Crystal & Space group & Theory & G_VRH [GPa] & E_VRH [GPa] & Single-crystal elastic constant C11 [GPa] & Single-crystal elastic constant C12 [GPa] & Single-crystal elastic constant C44 [GPa] & Poisson's ratio (Voigt–Reuss–Hill average) & experimental value \\
\hline
TiSrO₃ & P4/mbm, #127 & rigid-ion Morse (force field) & 96.32 & 242.8 & 255.1 & 125.9 & 125.9 & 0.261 & TiSrO3 (Pm-3m): shear modulus 115 GPa, Young's modulus 267 GPa, Poisson's ratio 0.236 \\